Calculated properties

## WSSe [P6$_{3}$/mmc, #194], statistically disordered mixed crystal
r2SCAN+rVV10 results
average first-neighbour W–S interatomic distance: 2.41 Å
average first-neighbour W–Se interatomic distance: 2.53 Å

## YMo$_{2}$SbO$_{9}$ [C2/c, #15], Sb$_{\mathrm{Y}}$, site 4e at 0 0.67 0.25
DD-RSH-CAM results
acceptor level (0/1−) above E$_{v}$: 4.23 eV
acceptor level (0/1−) below E$_{c}$: 1.23 eV

## CaB$_{4}$ [P4/mbm, #127], (001) surface, outermost layer half a plane of Ca, subsurface B
r2SCAN results
mean tensile surface stress (τ$_{11}$ + τ$_{22}$)/2: 0.9 N/m

## sinoite (Si$_{2}$N$_{2}$O), C$_{\mathrm{N}}$-V$_{\mathrm{N}}$ pair
HSE06 results
remark: C_N–v_N(+1) can rearrange into a lower defect; C_N–v_N can rearrange into a lower defect
double donor level (2+/1+) above E$_{v}$: 0.47 eV
double donor level (2+/1+) below E$_{c}$: 6.14 eV